Computed values

* SiO$_{2}$ (amorphous), reaction Si-O + HF → Si-F + H-O of one molecule with one Si-O bond, site selected for a low-lying product state, Si–O distance 1.65 Å, first shell of 4 O for the attacked Si and 2 Si for the leaving O, Si–O–Si = 157°: r2SCAN on r2SCAN+rVV10 geometries (remark: the same calculation in r2SCAN+rVV10 missed its lab check on reaction energies; a learned potential made the glass) E(product) − E(empty glass) − E(free molecule) -1.06 eV
* reaction MoCp2* + O* → Mo(Cp)* + cyclo[CH(O)CHCHCHCH]* on Mo(321): RPBE//rev-vdW-DF2 (remark: this method puts whole depositions too far uphill) reaction energy with each species adsorbed separately 1.40 eV
* the reaction CH2C(O)CHC(CH2)O* → CH2C(O)CHC(CH)O* + H* on Ru(10-11): optB88-vdW//rev-vdW-DF2 (remark: not checked against measurements) reaction energy with each species adsorbed separately 0.28 eV